DFT results

rock-salt SrPo
functional: hybrid DFT (HSE06)
net magnetic moment μ: 0.00 μB per atom

Hf$_{9}$C$_{8}$O$_{2}$ [#166]
functional: DFT-PBEsol
net magnetic moment μ: 0.00 μB per atom

Mg$_{15}$ZrTi$_{16}$O$_{48}$ [#146]
functional: DFT (r2SCAN)
remark: the magnetic order is undecided
net magnetic moment μ: 0.03 μB per atom

RaHfSe3 [C2/m]
functional: DFT (r2SCAN)
net magnetic moment μ: 0.00 μB per atom

Chevrel-phase MgMo$_{3}$Se$_{4}$ [#2]
functional: r2SCANh
net magnetic moment μ: 0.00 μB per atom

CsMgMnSbO$_{6}$ [#2]
functional: DFT-PBEsol
net magnetic moment μ: 0.00 μB per atom

Tm3AlO6 [P21/c]
functional: DFT (r2SCAN)
remark: 4f moments left out
net magnetic moment μ: 0.00 μB per atom

NaAu$_{2}$In$_{3}$ [#63]
functional: DFT (r2SCAN)
net magnetic moment μ: 0.00 μB per atom

TiGe [#62]
functional: DFT (r2SCAN)
net magnetic moment μ: 0.00 μB per atom

Mg$_{2}$Sn$_{3}$O$_{8}$ [#186]
functional: DFT (r2SCAN)
net magnetic moment μ: 0.00 μB per atom

KPtP [#62]
functional: DFT-PBEsol
net magnetic moment μ: 0.00 μB per atom

ZnGeO$_{3}$ ilmenite
functional: r2SCANh
net magnetic moment μ: 0.00 μB per atom